{"compound": "InGa3N2As2", "space_group": "P3m1", "method": "PBEsol", "electronic density of states near the Fermi level (within about 0.2 eV) [states/eV per atom]": 0.072}
{"compound": "HfSnS3Se", "space_group": "Pm", "method": "rev-vdW-DF2", "formation enthalpy [eV/atom]": -0.98}
{"compound": "YZnSn2", "space_group": "P4/nmm", "system": "+2.4% uniaxial strain along [100]", "method": "r²SCAN", "atomic volume [Å³/atom]": 23.5}
{"compound": "LuSbO4", "space_group": "I41/amd", "method": "r²SCAN", "remark": "doubtful", "directionally averaged hole effective mass (harmonic mean) [m0]": 0.990}